Calculated properties

| crystal | symmetry | theory | remark | E$_{form}$ [eV per atom] |
|---|---|---|---|---|
| MgZr$_{6}$Sn | P$\bar{6}$m2 | HSE06 | doubtful: it includes the strain energy of another functional's geometry | -0.19 |
| Sc2TiRuAl2 | I4mm | SevenNet-0 (machine-learned potential) | doubtful: it relaxed to a cell whose proportions differ from the given one's by over 8% | -0.55 |
| CoRh$_{3}$O$_{8}$ | R$\bar{3}$m | r2SCAN+rVV10 | - | -0.82 |
| Mg3Mn2HgTe6 | P3m1 | r2SCAN+rVV10 | not the ground state | -0.71 |
| Mg4Se3O5 | R3 | MS2 | doubtful: it includes the strain energy of another functional's geometry | -1.46 |
| Cr3W5 | Im-3m | rMS-RPBEl | - | 0.09 |
| Ni$_{3}$InSn$_{2}$ | P6/mmm | SevenNet-l3i5 (machine-learned potential) | - | -0.24 |
| NaScRuH$_{6}$ | F$\bar{4}$3m | r2SCAN+SOC | - | -0.50 |
| CuAlF$_{6}$ | R$\bar{3}$ | r2SCAN | - | -2.73 |
| MgTiRuIr | F-43m | PBEsol | - | -0.51 |
| Pd$_{2}$NiSn | Fm$\bar{3}$m | r2SCAN+rVV10 | - | -0.32 |
| Cu$_{2}$CdPbTe$_{4}$ | I$\bar{4}$2m | r2SCAN | - | -0.24 |
| SbTeSe | C2/m | MS-B86bl | - | -0.10 |
| Ti$_{6}$N$_{2}$O | P$\bar{3}$1m | BLYP | doubtful: it includes the strain energy of another functional's geometry | -1.53 |
| Hf$_{2}$N | I4$_{1}$/amd | MS2 | doubtful: it includes the strain energy of another functional's geometry | -1.29 |
| Pb$_{5}$CdSe$_{3}$Te$_{3}$ | P3m1 | HSE06 | - | -0.51 |